DFT results

With r2SCAN+rVV10 shifted to the HSE06 gap, we obtain for C26H28O4 in P-1 a static refractive index n(0) of 1.84, a high-frequency dielectric constant ε∞ of 3.40, a n(589 nm) of 1.95, a Δn (long-wavelength limit) of 0.612, a birefringence Δn at 589 nm of 0.826 and a photon energy hν at the 1 per micron onset of direct absorption of 3.46 eV.

With r2SCAN+rVV10 shifted to the HSE06 gap, we obtain for C₂H₁₀N₁₂O in P1̄ a static refractive index n(0) of 1.76, a high-frequency dielectric constant ε∞ of 3.09, a n(589 nm) of 1.79, a Δn (long-wavelength limit) of 0.335, a birefringence Δn at 589 nm of 0.369 and a reciprocal dispersive power of 31.

With r2SCAN+rVV10 shifted to the HSE06 gap, we obtain for Ra2SeS in R-3m a static refractive index n(0) of 2.12, a high-frequency dielectric constant ε∞ of 4.51, a n(589 nm) of 2.23, a Δn (long-wavelength limit) of 0.002, a birefringence Δn at 589 nm of 0.002 and a reciprocal dispersive power of 14.

Calculations on EuCrGeO₅ in Pbam with r2SCAN+U shifted to the HSE06 gap yield a static refractive index n(0) of 2.35, a high-frequency dielectric constant ε∞ of 5.53, a Δn (long-wavelength limit) of 0.473, a birefringence Δn at 589 nm of 1.926, a photon energy hν at the 1 per micron onset of direct absorption of 1.81 eV and a computed absorption onset energy minus bandgap of 0.01 eV.

With r2SCAN+rVV10 shifted to the HSE06 gap, we obtain for Na₃NdTb₂Se₆ in C2/m a static refractive index n(0) of 2.38, a high-frequency dielectric constant ε∞ of 5.68, a n(589 nm) of 2.55, a Δn (long-wavelength limit) of 0.137, a birefringence Δn at 589 nm of 0.187 and a reciprocal dispersive power of 10.

Calculations on potassium pentafluoromanganate(III) in C2/c with r2SCAN+U shifted to the HSE06 gap yield a static refractive index n(0) of 1.44, a high-frequency dielectric constant ε∞ of 2.08, a n(589 nm) of 1.45, a Δn (long-wavelength limit) of 0.059, a birefringence Δn at 589 nm of 0.062 and a reciprocal dispersive power of 62. Measurements on K2MnF5 (phase not stated) find a refractive index of 1.408 (at 589 nm, least principal value).

With r2SCAN+U+rVV10 shifted to the HSE06 gap, we obtain for Cr(NH₃)₄(OH)Cl₂·2H₂O in P1̄ a static refractive index n(0) of 1.61, a high-frequency dielectric constant ε∞ of 2.58, a n(589 nm) of 1.62, a Δn (long-wavelength limit) of 0.023, a birefringence Δn at 589 nm of 0.025 and a reciprocal dispersive power of 55.

With r2SCAN shifted to the HSE06 gap, we obtain for Li₅S₂Cl in P2₁/c a static refractive index n(0) of 1.85, a high-frequency dielectric constant ε∞ of 3.43, a n(589 nm) of 1.89, a Δn (long-wavelength limit) of 0.010, a birefringence Δn at 589 nm of 0.012 and a reciprocal dispersive power of 29.

With r2SCAN+rVV10 shifted to the HSE06 gap, we obtain for C22H24CuN14O6 in P-1 a static refractive index n(0) of 1.72, a high-frequency dielectric constant ε∞ of 2.96, a n(589 nm) of 1.76, a Δn (long-wavelength limit) of 0.326, a birefringence Δn at 589 nm of 0.361 and a reciprocal dispersive power of 29.

With r2SCAN shifted to the HSE06 gap, we obtain for YCuSe₂ in Pnma a static refractive index n(0) of 2.73, a high-frequency dielectric constant ε∞ of 7.47, a n(589 nm) of 3.06, a Δn (long-wavelength limit) of 0.130, a birefringence Δn at 589 nm of 0.242 and a photon energy hν at the 1 per micron onset of direct absorption of 2.53 eV.

With r2SCAN+rVV10 shifted to the HSE06 gap, we obtain for CsIrHBr₆ in P1 a static refractive index n(0) of 2.73, a high-frequency dielectric constant ε∞ of 7.45, a n(589 nm) of 1.60, a Δn (long-wavelength limit) of 1.218, a birefringence Δn at 589 nm of 0.765 and a photon energy hν at the 1 per micron onset of direct absorption of 0.98 eV.

Calculations on Cs₂SnSeS₂ in C2/m with r2SCAN+rVV10 shifted to the HSE06 gap yield a static refractive index n(0) of 2.02, a high-frequency dielectric constant ε∞ of 4.07, a n(589 nm) of 2.11, a Δn (long-wavelength limit) of 0.163, a birefringence Δn at 589 nm of 0.202 and a reciprocal dispersive power of 15.